Formula  Space group  Case  Theory  Remark  Result
intermetallic Al₅W  No. 182  (Cᵢ–V_Al) defect complex, Al vacancy at the 6g site  RPBE + defect scattering theory  not checked against measurements; only the initial slope, as a whole at.% may add far less  residual resistivity in the dilute limit (averaged over directions) 51.9 μΩ cm per at.%
a-InZnO (In:Zn = 2:1)  -  In atom (bonded to 6 O; 2.87 Å from the defect) at interstitial H (charge -1; as a hydroxyl; nearest metals Zn at 2.4 Å, Zn at 2.7 Å, Zn at 2.7 Å, In at 2.8 Å and In at 2.9 Å)  HSE06 on r2SCAN geometries  such values missed their lab check, which had only other elements; a learned potential made the glass; it may ionize in a larger cell; metals trap two of the electrons, and in HSE06 such forms are almost never as stable as charge +1; includes a lasting rearrangement of the glass  quadrupole coupling C_Q of ¹¹⁵In 104 MHz
zirconium silicate  No. 141  (P_Si–P_Si) defect complex, charge +1, spin 1/2, about Cs symmetry, nucleus: O with 1 P at 1.52 Å and 2 Zr at 2.27 to 2.34 Å, 2.27 Å from the atom with the most spin  HSE06  this charge is never the stable one  principal ¹⁷O hyperfine value (smallest in size) 5.33 MHz; principal ¹⁷O hyperfine value (middle in size) 7.56 MHz; principal ¹⁷O hyperfine value (largest in size) 8.48 MHz; core-polarization part of the isotropic ¹⁷O hyperfine coupling 0.11 MHz
diamond (carbon)  -  (Be_C–Hᵢ) defect complex, charge 0, spin 1/2, about Cs symmetry, nucleus: C with 3 C at 1.50 to 1.51 Å, 1 H at 1.65 Å and 1 Be at 1.80 Å, with the most spin  DD-PBE0 on HSE06 geometries  probably depends on the cell's size  isotropic ¹³C hyperfine coupling a 51.0 MHz; axial ¹³C hyperfine coupling b (A∥ = a + 2b) 31.7 MHz; net spin on the atom (in its Voronoi cell) 0.243 electrons
β-Si₃N₄(0001) with respective NH₂ and NH surface densities of 6.0 and 6.0 nm⁻²  -  reaction N-H* + N-Mg(C5H5)* → (N)2Mg* + CpH (later ligand exchange; following N-H* + MgCp2 → N-Mg(C5H5)* + CpH; the grafted Mg is bonded to one N and two NH2 of the surface), computational cell spanning 1.50 nm^2  HSE06-D3(BJ)//r2SCAN+rVV10  -  calculated gap of the thin slab with its surface states (before the step) 4.27 eV; highest occupied level of the slab (before the step, relative to vacuum) -5.45 eV; lowest unoccupied level of the slab (before the step, relative to vacuum) -1.18 eV; calculated gap of the thin slab with its surface states (at the transition state) 3.70 eV; calculated gap of the thin slab with its surface states (after the step, with any gaseous product gone) 3.63 eV; highest occupied level of the slab (after the step, with any gaseous product gone, relative to vacuum) -4.53 eV
single platinum adatom at the B-type step edge, with its triangular microfacet, on osmium (0001)  -  -  RPBE  -  energy at the step's foot relative to the terrace -0.570 eV
H/Si(100)-(2×1) (1 H per dimer atom) + HCl (3.4 nm⁻²)  -  recoil ejection of H from the surface, individual trajectory of hydrogen recoiling perpendicularly outward from 2.10 Å below the slab's highest atom, initial kinetic energy 3.711 eV, 1 H–Si bond to the surface, 0 K, 1.18 nm² cell  r2SCAN molecular dynamics  -  force pulling the H back (at 2.14 fs) 2.97 eV/Å; force pulling the H back (at 4.96 fs) 2.45 eV/Å; force pulling the H back (at 9.23 fs) 0.77 eV/Å; force pulling the H back (at 15.25 fs) 0.30 eV/Å; force pulling the H back (at 22.88 fs) 0.11 eV/Å; force pulling the H back (at 33.13 fs) 0.04 eV/Å
C54 TiSi₂ with Ta substituted on Ti sites at the (131) twin boundary  -  substituted atom: Ti, distance to boundary plane: 0.4 Å, area per solute: 0.73 nm², axis convention: a < b < c  r²SCAN  not checked against measurements  segregation energy from a substitutional site in bulk TiSi2 (negative if bound) 0.07 eV